DFT results

DFT (r2SCAN) predicts that LiBaAlAs2 (space group Fddd) has a net spin moment of 0.0 μB per atom.
r2SCANh gives Ca15Ga(BO3)(SeO3)15 (space group P1) a net spin moment of 0.0 μB per atom.
hybrid DFT (HSE06) gives La7Ti8Sb8AsO48 (space group P1) a net spin moment of 0.0 μB per atom.
r2SCAN+rVV10 gives LiAg3Se2 (space group P21) a net spin moment of 0.0 μB per atom.
r2SCAN+rVV10 gives FeW17S36 (space group Amm2) (remark: the magnetic order is undecided) a net spin moment of 0.0 μB per atom.
r2SCANh gives PbCu16Zn8Si7Te16S16 (space group P2) a net spin moment of 0.0 μB per atom.
DFT (r2SCAN) predicts that KZr2Au3Ga3 (space group P-6m2) has a net spin moment of 0.0 μB per atom.
DFT (r2SCAN) gives Zn2V3AsO12 (space group P1) a net spin moment of 0.0 μB per atom.